Relaxed structures from a DFT study of Ga on In's site at the In core of the 30° Shockley partial in InP (F-43m)

They can include metastable forms and reference structures, such as a clean host or a free molecule. Learned potentials proposed many of the starting structures, and made any amorphous part.

The defect in the dipole's cell (GaIn287P288, charge +2), relaxed in r2SCAN:
576
Lattice="22.3452 -20.4671 0.9988 21.172 20.4671 -0.9253 0 0 16.707" pbc="T T T"
P 13.006 9.786 -0.4
P 27.514 9.78 -0.251
In 15.431 10.638 -0.282
In 29.912 10.636 -0.341
P 15.458 13.207 -0.267
In 17.969 3.836 -0.15
P 17.895 6.389 -0.225
P 25.143 6.374 -0.188
In 20.312 7.228 -0.188
In 27.541 7.23 -0.24
P 20.284 9.783 -0.208
In 22.697 10.629 -0.2
P 22.698 13.185 -0.165
In 17.888 14.044 -0.182
In 25.105 14.036 -0.197
P 22.81 2.966 -0.1
In 25.208 3.821 -0.118
P 17.954 16.606 -0.097
P 25.128 16.59 -0.117
In 20.383 17.471 -0.068
In 15.862 0.441 0.041
In 22.951 0.414 0.033
P 13.524 -0.481 0.145
P 18.299 -3.831 0.21
In 20.706 -2.984 0.176
In 13.551 -3.035 0.297
In 27.991 -2.992 0.258
P 30.527 -7.236 0.402
P 32.983 -3.76 0.402
In 11.178 -6.567 0.486
In 32.946 -6.349 0.497
P 11.228 -4.052 0.498
P 8.741 -7.291 0.621
In 6.347 -3.009 0.74
In 35.421 -2.934 0.844
P 6.388 -0.446 0.872
In 4.055 0.467 0.989
P 42.917 -0.434 1.078
In 40.519 0.429 1.131
P 35.593 -0.392 1.243
P 4.406 3 1.245
In 6.86 3.829 1.308
P 6.92 6.386 1.424
In 35.923 3.905 1.52
P 9.973 -0.639 1.636
P 35.972 6.447 1.56
In 9.359 7.198 1.621
P 11.893 2.919 1.722
P 33.523 3.124 1.701
In 31.145 7.285 1.711
P 31.136 9.827 1.731
In 11.794 10.66 1.67
In 14.303 3.823 1.849
P 14.245 6.381 1.767
P 28.763 6.39 1.838
P 16.651 9.791 1.816
In 26.31 10.63 1.845
In 28.812 3.837 1.922
P 21.526 6.377 1.908
In 16.668 7.23 1.851
In 23.934 7.225 1.902
P 23.904 9.78 1.886
In 19.072 10.633 1.877
P 19.089 13.193 1.909
P 26.305 13.184 1.877
In 21.505 14.045 1.93
P 31.266 -0.462 2.025
P 19.186 2.976 1.96
P 26.426 2.967 1.972
In 21.596 3.822 1.979
P 21.561 16.604 2.017
In 23.975 17.468 1.996
P 24.183 -0.444 2.124
In 12.244 0.408 2.147
In 19.357 0.428 2.142
In 26.576 0.416 2.101
In 21.934 -16.619 2.243
P 16.955 -0.426 2.191
P 19.519 -17.484 2.286
P 22.003 -14.063 2.334
In 24.421 -13.213 2.343
In 21.997 -6.392 2.345
P 21.931 -3.837 2.27
In 17.106 -2.979 2.304
In 24.341 -2.996 2.281
In 33.504 0.66 2.333
In 17.206 -13.181 2.399
P 24.443 -10.654 2.375
P 17.204 -10.632 2.428
In 19.614 -9.789 2.379
In 26.864 -9.815 2.422
P 26.854 -7.254 2.392
P 19.586 -7.235 2.362
P 14.712 -3.846 2.412
P 29.23 -3.849 2.372
In 31.644 -2.971 2.417
In 14.755 -6.401 2.451
In 29.274 -6.411 2.47
In 9.962 -3.103 2.48
P 31.726 -10.691 2.566
In 12.377 -9.812 2.569
P 12.359 -7.266 2.611
P 34.164 -7.227 2.609
In 7.535 -6.439 2.718
In 36.597 -6.408 2.819
P 7.559 -3.888 2.778
In 7.817 0.426 2.805
P 36.661 -3.843 2.905
In 39.108 -3.011 3.004
P 2.958 -0.439 3.092
In 0.57 0.435 3.139
P 39.357 -0.46 3.218
In 36.977 0.385 3.309
P 8.133 2.925 3.381
P 37.099 2.963 3.558
In 10.591 3.719 3.749
P 10.583 6.304 3.732
In 34.777 7.284 3.664
In 32.377 3.993 3.82
P 32.351 6.516 3.802
In 12.999 7.206 3.838
P 13.005 9.781 3.776
In 29.927 10.657 3.833
In 27.554 7.241 3.929
P 27.527 9.793 3.923
In 15.431 10.628 3.898
P 15.457 13.194 3.916
P 15.528 2.97 3.974
P 30.042 2.968 3.985
In 17.953 3.82 4.032
P 17.887 6.378 3.953
P 25.154 6.379 3.987
In 20.306 7.225 3.99
P 20.284 9.784 3.969
In 22.698 10.635 3.976
P 22.711 13.196 4.01
In 17.883 14.035 4.002
In 25.122 14.053 3.979
P 22.82 2.97 4.075
In 25.217 3.824 4.054
P 17.946 16.595 4.096
P 25.184 16.615 4.059
In 20.368 17.46 4.117
P 27.745 -0.456 4.225
P 20.595 -0.435 4.219
In 15.667 0.426 4.242
In 22.988 0.419 4.209
In 30.126 0.394 4.157
P 23.126 -17.476 4.327
In 25.55 -16.615 4.338
In 18.322 -16.619 4.385
P 25.627 -14.059 4.435
In 20.803 -13.204 4.429
P 23.208 -7.244 4.441
P 25.564 -3.851 4.388
P 18.323 -3.837 4.386
In 20.724 -2.987 4.354
In 27.978 -3.003 4.432
P 13.226 -0.435 4.372
P 18.392 -14.061 4.47
In 28.053 -13.216 4.504
P 28.089 -10.652 4.522
P 20.814 -10.647 4.465
In 16.007 -9.79 4.528
In 23.23 -9.801 4.461
P 15.979 -7.242 4.522
In 18.382 -6.39 4.453
In 25.626 -6.408 4.469
In 13.478 -2.985 4.479
P 13.606 -10.647 4.623
In 30.517 -9.809 4.635
P 30.532 -7.232 4.574
P 32.989 -3.738 4.554
In 11.115 -6.355 4.673
In 32.949 -6.329 4.666
P 11.059 -3.766 4.691
P 8.736 -7.26 4.798
In 6.431 -3.003 4.909
In 35.457 -2.984 5.001
P 6.723 -0.442 4.999
In 4.276 0.425 5.135
In 33.598 0.657 5.143
P 42.887 -0.447 5.279
In 40.511 0.433 5.34
P 35.841 -0.476 5.442
P 4.439 2.979 5.412
In 6.881 3.811 5.465
P 6.93 6.374 5.588
In 35.963 3.915 5.658
P 35.986 6.455 5.735
In 9.362 7.197 5.79
In 11.793 10.661 5.843
P 11.841 2.885 5.929
P 33.58 3.106 5.874
P 14.23 6.358 5.949
In 31.138 7.305 5.904
P 31.133 9.842 5.917
In 14.273 3.792 6.037
In 28.815 3.838 6.046
P 28.762 6.392 6.013
In 16.656 7.217 6.029
P 16.646 9.78 5.998
In 26.309 10.625 6.018
P 19.192 2.977 6.133
P 26.428 2.969 6.149
P 21.528 6.377 6.082
In 23.936 7.224 6.072
P 23.903 9.778 6.06
In 19.069 10.627 6.055
P 19.09 13.188 6.089
P 26.299 13.177 6.058
In 21.507 14.044 6.105
P 31.493 -0.379 6.241
In 21.601 3.823 6.151
P 21.567 16.604 6.191
In 23.979 17.477 6.158
P 16.977 -0.434 6.289
P 24.173 -0.444 6.324
In 19.372 0.427 6.28
In 26.561 0.418 6.302
In 21.93 -16.613 6.422
P 19.517 -17.479 6.459
P 22.003 -14.057 6.511
In 24.419 -13.2 6.521
P 19.586 -7.232 6.547
In 21.997 -6.391 6.527
P 14.714 -3.853 6.538
P 21.931 -3.836 6.457
P 29.26 -3.824 6.538
In 17.106 -2.985 6.461
In 24.341 -2.996 6.462
In 17.219 -13.176 6.57
P 17.209 -10.627 6.612
P 24.447 -10.643 6.552
In 19.618 -9.785 6.559
In 26.869 -9.803 6.601
P 26.866 -7.24 6.568
In 14.762 -6.405 6.608
In 29.288 -6.392 6.64
In 31.674 -2.92 6.572
In 12.104 0.401 6.567
P 31.727 -10.693 6.741
In 12.377 -9.813 6.701
P 12.362 -7.269 6.7
P 34.161 -7.227 6.78
In 7.53 -6.456 6.909
In 9.927 -3.103 6.92
In 36.599 -6.426 7.005
P 7.528 -3.909 6.999
P 36.66 -3.862 7.095
In 39.1 -3.009 7.192
P 2.987 -0.427 7.194
In 7.676 0.443 7.231
In 0.591 0.436 7.282
P 39.351 -0.456 7.439
In 36.996 0.463 7.503
P 8.088 2.962 7.582
P 9.93 -0.63 7.744
P 37.121 3.009 7.731
In 34.773 7.307 7.825
In 10.56 3.74 7.945
In 32.36 3.942 7.935
P 10.574 6.319 7.911
P 32.365 6.476 7.972
In 12.996 7.21 8.014
P 13.005 9.786 7.951
In 29.913 10.635 8.023
P 15.556 2.975 8.147
P 17.894 6.389 8.129
In 27.544 7.23 8.103
P 20.284 9.784 8.146
P 27.515 9.78 8.101
In 15.432 10.629 8.081
P 15.46 13.197 8.106
P 30.016 3.006 8.155
In 17.967 3.837 8.202
In 25.211 3.822 8.227
P 25.145 6.375 8.165
In 20.311 7.228 8.164
In 22.696 10.629 8.151
P 22.699 13.185 8.188
In 17.888 14.039 8.181
In 25.105 14.036 8.156
P 25.129 16.59 8.238
In 30.187 0.462 8.266
P 22.813 2.967 8.254
P 17.955 16.602 8.277
In 20.384 17.468 8.297
P 20.552 -0.429 8.405
P 27.817 -0.442 8.389
In 15.861 0.442 8.393
In 22.957 0.416 8.397
P 23.133 -17.476 8.499
In 25.56 -16.617 8.5
In 20.708 -2.981 8.532
P 13.523 -0.48 8.498
In 18.356 -16.605 8.567
P 18.402 -14.051 8.647
P 25.63 -14.06 8.602
In 20.813 -13.198 8.608
P 20.823 -10.642 8.642
In 23.237 -9.795 8.64
P 23.22 -7.238 8.618
In 18.37 -6.383 8.632
In 25.637 -6.398 8.644
P 18.302 -3.828 8.565
P 25.583 -3.839 8.563
In 28 -2.996 8.597
In 28.06 -13.228 8.672
P 28.09 -10.66 8.696
In 15.993 -9.782 8.703
P 15.96 -7.23 8.703
P 30.525 -7.237 8.75
P 32.967 -3.757 8.724
In 13.55 -3.035 8.651
P 13.58 -10.614 8.798
In 30.515 -9.816 8.81
In 11.178 -6.566 8.841
In 32.944 -6.351 8.841
P 11.228 -4.052 8.852
P 8.741 -7.291 8.979
In 6.347 -3.009 9.093
In 35.415 -3.02 9.165
P 6.388 -0.446 9.228
In 4.055 0.467 9.348
P 35.716 -0.456 9.544
P 42.93 -0.438 9.464
In 40.537 0.43 9.536
P 4.405 3.001 9.6
In 6.859 3.829 9.662
In 35.991 3.935 9.828
P 6.92 6.386 9.779
In 33.549 0.672 9.941
P 35.98 6.466 9.898
P 9.973 -0.639 9.987
P 33.571 3.153 10.048
In 9.359 7.198 9.975
In 11.794 10.658 10.021
P 11.892 2.92 10.075
P 14.244 6.381 10.12
In 31.153 7.273 10.079
P 31.139 9.817 10.098
In 14.302 3.824 10.202
In 28.797 3.855 10.231
P 28.762 6.402 10.192
In 16.667 7.228 10.207
P 16.653 9.788 10.178
P 23.903 9.781 10.238
In 19.074 10.63 10.233
In 26.308 10.631 10.196
P 26.305 13.184 10.23
P 19.183 2.976 10.312
P 26.423 2.968 10.324
In 21.592 3.824 10.329
P 21.523 6.378 10.26
In 23.931 7.227 10.25
P 19.092 13.19 10.268
In 21.508 14.042 10.287
P 31.383 -0.436 10.439
P 21.565 16.601 10.377
In 23.978 17.467 10.353
P 16.951 -0.426 10.544
P 24.206 -0.438 10.486
In 12.244 0.409 10.5
In 19.351 0.428 10.495
In 26.605 0.42 10.467
P 19.529 -17.48 10.647
In 21.945 -16.616 10.602
P 21.939 -3.832 10.625
In 24.351 -2.991 10.636
P 22.006 -14.059 10.69
In 17.222 -13.173 10.743
In 24.425 -13.209 10.698
P 24.448 -10.649 10.73
In 19.619 -9.784 10.731
P 19.59 -7.231 10.716
P 26.862 -7.243 10.745
In 22.002 -6.387 10.699
P 29.249 -3.831 10.72
In 17.105 -2.979 10.658
P 17.208 -10.627 10.779
In 26.869 -9.807 10.776
In 14.755 -6.402 10.804
In 29.284 -6.402 10.819
P 14.711 -3.847 10.766
In 9.963 -3.103 10.834
In 31.675 -2.995 10.771
P 31.725 -10.691 10.921
In 12.377 -9.814 10.922
P 12.359 -7.269 10.966
P 34.16 -7.228 10.958
In 7.534 -6.437 11.073
P 7.56 -3.887 11.132
In 36.59 -6.405 11.184
In 7.821 0.427 11.158
P 36.632 -3.827 11.279
In 39.085 -3.01 11.363
P 2.964 -0.44 11.456
In 0.579 0.436 11.514
P 39.26 -0.445 11.597
In 36.898 0.485 11.681
P 8.135 2.927 11.734
P 37.103 3.021 11.913
In 34.784 7.271 12.014
In 10.593 3.721 12.103
P 10.584 6.306 12.086
P 13.006 9.783 12.13
In 32.336 3.918 12.169
P 32.372 6.447 12.162
In 13.001 7.207 12.191
In 29.925 10.659 12.189
P 15.527 2.97 12.328
P 29.991 3.008 12.338
P 17.887 6.376 12.308
P 25.147 6.383 12.338
In 20.305 7.223 12.344
In 27.544 7.248 12.28
P 20.286 9.781 12.323
P 27.524 9.798 12.276
In 15.429 10.635 12.255
In 22.699 10.633 12.33
P 15.454 13.205 12.278
In 25.125 14.051 12.333
P 22.813 2.97 12.424
In 17.952 3.818 12.385
In 25.207 3.831 12.401
P 22.715 13.193 12.365
In 17.882 14.04 12.355
P 17.938 16.603 12.449
P 25.19 16.613 12.413
In 30.184 0.48 12.525
In 20.364 17.462 12.471
P 20.589 -0.437 12.569
P 27.821 -0.443 12.583
In 15.663 0.425 12.595
In 22.98 0.42 12.554
P 23.13 -17.475 12.689
In 18.353 -16.602 12.744
In 25.554 -16.613 12.696
P 18.322 -3.84 12.739
P 25.584 -3.837 12.743
In 20.723 -2.989 12.707
P 13.223 -0.436 12.726
P 25.627 -14.057 12.791
P 18.392 -14.049 12.825
In 20.807 -13.197 12.784
P 20.817 -10.64 12.819
In 23.234 -9.794 12.815
P 23.217 -7.236 12.795
In 18.38 -6.393 12.807
In 25.636 -6.398 12.824
In 13.477 -2.986 12.833
In 28.003 -2.998 12.789
In 28.053 -13.215 12.859
P 28.087 -10.651 12.876
In 16.004 -9.797 12.881
P 15.977 -7.248 12.875
P 30.523 -7.234 12.93
P 32.96 -3.771 12.919
P 13.602 -10.66 12.976
In 30.514 -9.812 12.99
In 11.115 -6.357 13.027
In 32.944 -6.363 13.025
P 11.059 -3.768 13.045
P 8.735 -7.259 13.152
In 6.435 -3.001 13.262
In 35.382 -2.966 13.358
P 6.732 -0.441 13.352
In 4.287 0.426 13.49
P 42.849 -0.443 13.632
P 35.531 -0.37 13.74
In 40.465 0.438 13.701
P 4.444 2.98 13.766
In 6.885 3.813 13.819
P 6.932 6.376 13.941
In 35.959 3.898 14.035
P 35.962 6.435 14.097
In 9.364 7.199 14.144
Ga 33.53 0.703 14.206
P 33.558 3.012 14.241
In 11.796 10.66 14.199
P 11.842 2.885 14.283
P 14.23 6.359 14.302
In 31.142 7.287 14.251
P 16.648 9.781 14.349
P 31.134 9.826 14.262
In 14.274 3.793 14.391
In 28.776 3.862 14.427
P 21.526 6.376 14.436
P 28.753 6.407 14.364
In 16.656 7.217 14.382
In 23.933 7.224 14.428
P 23.902 9.778 14.415
In 19.07 10.627 14.407
In 26.307 10.625 14.374
P 19.093 13.188 14.438
P 26.299 13.176 14.413
P 19.191 2.975 14.486
P 26.405 2.969 14.495
In 21.599 3.823 14.505
In 21.509 14.043 14.456
P 21.57 16.603 14.539
In 23.982 17.477 14.508
P 16.973 -0.436 14.641
P 31.523 -0.369 14.617
In 19.367 0.426 14.63
In 26.553 0.418 14.637
P 24.168 -0.446 14.661
P 19.512 -17.477 14.825
In 21.93 -16.61 14.781
P 21.931 -3.839 14.809
In 17.104 -2.987 14.813
In 24.342 -2.997 14.815
P 22.001 -14.054 14.867
In 17.205 -13.19 14.93
In 24.419 -13.197 14.875
P 24.449 -10.638 14.906
In 19.611 -9.792 14.913
P 19.583 -7.238 14.9
P 26.873 -7.23 14.924
In 21.995 -6.395 14.88
P 14.712 -3.857 14.892
P 29.275 -3.802 14.906
In 12.105 0.401 14.922
P 17.199 -10.64 14.966
In 26.872 -9.796 14.956
In 14.76 -6.41 14.961
In 29.297 -6.381 15.003
In 31.707 -2.956 14.973
P 31.728 -10.691 15.094
In 12.377 -9.821 15.056
P 12.361 -7.277 15.053
P 34.161 -7.227 15.14
In 7.528 -6.453 15.262
In 9.928 -3.102 15.274
In 36.587 -6.385 15.353
P 7.529 -3.907 15.353
P 36.625 -3.807 15.444
In 39.079 -2.996 15.538
P 2.987 -0.427 15.539
In 0.591 0.436 15.62
In 7.681 0.444 15.585
P 39.225 -0.433 15.762
In 36.843 0.477 15.898
P 8.091 2.963 15.936
P 9.932 -0.63 16.099
P 37.09 3.015 16.112
In 34.764 7.295 16.202
In 10.562 3.741 16.299
In 32.333 3.913 16.346
P 10.576 6.32 16.265
P 32.358 6.452 16.313
In 12.997 7.211 16.369
P 15.557 2.975 16.501
P 29.981 3.005 16.504
P 27.779 -0.445 16.717
In 30.145 0.47 16.652
P 20.547 -0.432 16.753
P 23.135 -17.477 16.851
In 18.333 -16.607 16.927
In 25.562 -16.616 16.853
P 25.577 -3.843 16.916
P 18.39 -14.054 17.006
P 25.63 -14.06 16.955
In 20.803 -13.201 16.963
In 28.06 -13.227 17.024
P 28.09 -10.66 17.05
P 20.818 -10.645 16.996
In 23.233 -9.799 16.993
P 23.216 -7.242 16.971
In 18.366 -6.387 16.985
In 25.633 -6.401 17
In 15.988 -9.788 17.06
P 15.958 -7.235 17.056
P 13.576 -10.624 17.154
In 30.516 -9.814 17.164
